{"formula": "Ag7Al", "sg": "Pmmm, No. 47", "xc": "vdW-DF3-opt2", "calculated band gap [eV]": 0.00}
{"formula": "Ru4CoAu4", "sg": "I4/mmm", "xc": "LDA (VWN)", "calculated band gap [eV]": 0.00}
{"formula": "Cu2MgS4Si", "sg": "Pmn21, No. 31", "xc": "GGA-PBEsol", "mean electron effective mass [m_e]": 0.23}
{"formula": "Mg3ZnO4", "sg": "Pmmm", "case": "-1% biaxial strain in the (100) plane", "xc": "GGA-PBEsol", "lattice constant a [Å]": 3.009, "lattice constant b [Å]": 4.182, "lattice constant c [Å]": 5.914, "density [g/cm³]": 4.514, "mean distance to the nearest neighbour [Å]": 2.089, "shortest distance from O to its first shell of neighbours [Å]": 2.086}
{"formula": "AgAl3Ga3Sr", "sg": "P4mm, No. 99", "case": "-0.5% biaxial strain in the (100) plane", "xc": "vdW-DF2", "calculated band gap [eV]": 0.00}
{"formula": "C4H9NO4Se", "sg": "Pc", "xc": "r2SCAN+D3(BJ)", "volume [Å³/atom]": 9.7}
{"formula": "CsRbAgP", "sg": "P21/m", "xc": "MACE-MPA-0 (machine-learned potential)", "shear modulus (Hill average) [GPa]": 7.64, "Young's modulus (Hill average) [GPa]": 20.32, "Poisson's ratio (Hill average)": 0.330, "longitudinal speed of sound in a polycrystal [km/s]": 2.611, "transverse speed of sound in a polycrystal [km/s]": 1.315, "elastic Debye temperature [K]": 136.1}
{"formula": "BiF6Tl", "sg": "R-3, No. 148", "xc": "TM", "volume [Å³/atom]": 15.4}
{"formula": "NdHI2", "sg": "R3m", "xc": "MACE-MPA-0+D3(BJ) (machine-learned potential)", "remark": "not the ground state; without LO-TO splitting", "highest zone-center phonon frequency [cm-1]": 954}
{"formula": "SrBi2SnO6", "sg": "R3", "case": "-2.4% biaxial strain in the (10-10) plane", "xc": "GGA-PBEsol", "volume [Å³/atom]": 15.2}
{"formula": "ordered Sn0.75Ge0.25O2", "sg": "C222, No. 21", "xc": "BLYP", "mean electron effective mass [m_e]": 0.24}
{"formula": "CoFeV8Zn2", "sg": "I4/mmm, No. 139", "xc": "r²SCAN", "remark": "doubtful", "lowest optical phonon at the zone centre (negative if imaginary) [cm⁻¹]": 80.70}